Computed values

NaLiS2 (P3m1), -0.75% biaxial strain in the (0001) plane | DFT (PBEsol) | (0001) out-of-plane strain 0.261 %
tantalum vanadium selenide (TaVSe5) (I4mm), under 2 GPa pressure | DFT (PBEsol) | volumetric strain -4.357 %
Sn3N4 (I-43d) | GLLB-SC | CBM effective mass 0.13 m0
rutile-type ZrO2, ε_biax = +3.6% in the (001) plane | hybrid DFT (HSE06) | calculated band gap Eg 5.06 eV; vs experiment: unstrained ZrO2 (phase not stated): band gap 6.0 eV (298 K)